First-principles data

r²SCAN gives the point defect Vac_Al (q = 0) (next to 6 Al and 8 Sc) in orthorhombic Sc4IrAl3 in Pmmm (32 atoms/cell) a mean outward shift of the defect site's first shell of neighbours of -0.038 Å and a largest shift of a host atom of 0.158 Å. r²SCAN gives a (11-20)-oriented film of KPtF6 (t ≈ 7 Å, outermost F atoms replaced with Cl) (remark: doubtful: the average over energy may be far from the value at the Fermi level itself, and can even change the other way) a density of states within about 0.2 eV of the Fermi level of 0.695 states/eV per atom.